Relaxed structures from a DFT study of the ligand transfer F* + GeCl4 → Cl* + GeFCl3, which hands Cl to a top Hf atom (originally bonded to 6 F) on HfF4(100)

They can include metastable forms and reference structures, such as a clean host or a free molecule. Learned potentials proposed many of the starting structures, and made any amorphous part.

A slab (Cl4F128GeHf32), relaxed in r2SCAN+rVV10 with the first 54 atoms held:
165
Lattice="12.5099 0 0 -3.1301 12.1119 0 0 0 30" pbc="T T F"
F 6.862 3.337 6
F -0.847 4.198 6.009
F -0.958 9.393 6
F 3.844 10.254 6.009
F 12.185 1.041 6.611
F 3.534 3.062 6.595
F 4.365 7.097 6.611
F 8.224 9.118 6.595
F 9.27 5.714 6.898
F 1.45 11.769 6.898
F 7.005 0.626 7.086
F -0.815 6.682 7.086
F 9.272 3.13 7.294
F 1.452 9.186 7.294
Hf 7.364 2.529 7.61
Hf 10.753 4.718 7.566
Hf -0.456 8.585 7.61
Hf 2.933 10.774 7.566
F 1.586 2.205 8.095
F 6.276 8.261 8.095
F 4.196 5.037 8.199
F 8.885 11.093 8.199
F 5.468 2.561 8.308
F 10.158 8.617 8.308
F 11.482 2.902 8.389
F 3.661 8.958 8.389
Hf -0.117 1.059 8.47
Hf 3.429 3.119 8.461
Hf 4.573 7.115 8.47
Hf 8.118 9.175 8.461
F 7.421 4.031 8.985
F -0.319 5.206 9.028
F -0.399 10.087 8.985
F 4.371 11.262 9.028
F 1.973 4.347 9.243
F 6.662 10.404 9.243
F 10.512 0.708 9.254
F 3.602 1.217 9.28
F 8.157 1.512 9.276
F 6.129 6.044 9.302
F 2.691 6.764 9.254
F 8.292 7.274 9.28
F 0.337 7.568 9.277
F -1.691 12.1 9.302
F 9.638 5.04 9.384
F 1.818 11.096 9.384
F 0.243 1.979 10.409
F 4.248 3.604 10.396
Hf 7.881 5.522 10.368
Hf 1.084 5.927 10.354
F 4.932 8.034 10.409
F 8.938 9.661 10.396
Hf 0.06 11.578 10.368
Hf 5.774 11.983 10.354
F 7.16 0.309 11.42
F 0.609 4.204 11.448
F 6.289 4.6 11.414
F 2.782 5.401 11.414
F -0.67 6.364 11.405
F -1.537 10.657 11.412
F 7.466 11.456 11.416
F 4.663 0.402 11.498
F 2.288 0.923 11.517
F 9.437 1.512 11.52
F 8.668 3.914 11.465
F 9.352 6.44 11.51
F 6.98 6.98 11.522
F 1.617 7.562 11.522
F 0.835 9.967 11.456
F 5.301 10.258 11.453
F 0 0.39 12.345
Hf 0.916 2.274 12.333
Hf 4.388 4.43 12.313
F 4.694 6.448 12.347
Hf 5.603 8.326 12.336
Hf 9.073 10.484 12.311
F 2.788 3.084 12.363
F 7.47 9.141 12.373
F 5.172 2.577 12.737
F 11.423 2.569 12.716
F 3.603 8.63 12.704
F 9.854 8.625 12.733
F 2.509 10.813 13.042
Hf 5.953 0.715 13.113
F 7.556 2.062 13.11
Hf 9.43 2.867 13.128
F 10.344 4.753 13.093
Hf 10.659 6.767 13.11
F -0.268 8.13 13.085
Hf 1.61 8.929 13.122
F 0.9 3.621 13.922
F 5.7 4.774 13.93
F -0.192 5.794 13.92
F 5.571 9.672 13.935
F -2.126 10.813 13.917
F 4.019 0.519 13.988
F 9.726 0.968 14.023
F 1.613 1.22 14.022
F 8.091 4.197 14.004
F 3.18 4.917 13.967
F 8.719 6.591 14.001
F 1.925 7.06 14.042
F 6.294 7.277 14.047
F 0.261 10.242 14.013
F 7.86 10.967 13.979
F 4.445 11.824 13.961
F 6.069 1.45 15.041
F -1.715 7.488 15.04
F 2.362 9.301 15.029
F 10.171 3.177 15.053
Hf 1.443 5.271 15.077
Hf 7.172 5.693 15.097
Hf 6.103 11.321 15.073
Hf -0.673 11.739 15.083
F 2.298 3.654 16.03
F 7.01 9.701 16.017
F 8.308 0.784 16.148
F -0.18 4.423 16.123
F -2.455 12.088 16.121
F 6.772 3.903 16.172
F 8.931 5.2 16.19
F 5.407 5.968 16.214
F 0.513 6.821 16.178
F -1.097 9.971 16.183
F 4.541 10.462 16.207
F 1.075 11.277 16.202
F 2.816 1.169 16.399
F 2.81 6.048 16.432
F 7.522 7.195 16.439
F 7.437 12.08 16.48
Hf 6.869 2.014 16.98
Hf 10.478 4.096 16.975
Hf -0.936 8.056 16.976
Hf 2.629 10.168 16.981
F 11.519 2.251 17.105
F 4.865 2.434 17.083
F 3.519 8.286 17.087
F 9.555 8.442 17.052
F 6.196 0.08 17.347
F 8.804 2.898 17.294
F 0.937 8.983 17.266
F 10.896 6.112 17.355
Hf 12.029 0.429 17.831
Hf 4.24 6.522 17.842
Hf 7.639 8.828 17.831
Hf 2.875 2.678 17.856
F 3.902 4.497 18.08
F 5.752 7.889 18.051
F 8.999 10.549 18.116
F 1.283 1.186 18.358
F 1.433 3.752 18.499
F 6.585 10.232 18.602
F 6.825 2.254 18.847
F 10.655 3.99 18.843
F -1.007 8.251 18.841
F 2.737 10.106 18.85
F 5.901 5.639 19.043
F 8.152 7.808 19.345
F 3.595 1.954 19.443
F 11.17 0.707 19.472
Cl 3.035 6.884 19.796
Cl 8.384 4.734 20.532
Ge 6.411 5.346 20.754
Cl 5.1 3.863 21.397
Cl 6.143 7.169 21.73
